Computed values

Compound; Symmetry; Functional; Result
Tl3Mn2ScTe6; C2/m; r2SCAN+rVV10; "Tl 6s projected DOS at the Fermi level (states/eV per Tl atom) 0.10; Tl 6p projected DOS at the Fermi level (states/eV per Tl atom) 0.10; Mn 3d projected DOS at the Fermi level (states/eV per Mn atom) 0.28; Sc 3d projected DOS at the Fermi level (states/eV per Sc atom) 0.20; Te 5s projected DOS at the Fermi level (states/eV per Te atom) 0.012; Te 5p projected DOS at the Fermi level (states/eV per Te atom) 0.52"
half-Heusler MnPtSn; -; r2SCAN; "Mn 3d projected DOS at the Fermi level (states/eV per Mn atom) 0.50; Pt 5d projected DOS at the Fermi level (states/eV per Pt atom) 0.25; Sn 5s projected DOS at the Fermi level (states/eV per Sn atom) 0.058; Sn 5p projected DOS at the Fermi level (states/eV per Sn atom) 0.64"
Cr4GaAlC2; P-6m2; r2SCAN; "Cr 3d projected DOS at the Fermi level (states/eV per Cr atom) 0.82; Ga 4s projected DOS at the Fermi level (states/eV per Ga atom) 0.018; Ga 4p projected DOS at the Fermi level (states/eV per Ga atom) 0.075; Al 3p projected DOS at the Fermi level (states/eV per Al atom) 0.070; C 2p projected DOS at the Fermi level (states/eV per C atom) 0.090"
NdMn6Ge6; P6/mmm; r2SCAN; "Nd 5d projected DOS at the Fermi level (states/eV per Nd atom) 0.32; Mn 3d projected DOS at the Fermi level (states/eV per Mn atom) 0.52; Ge 4s projected DOS at the Fermi level (states/eV per Ge atom) 0.014; Ge 4p projected DOS at the Fermi level (states/eV per Ge atom) 0.13"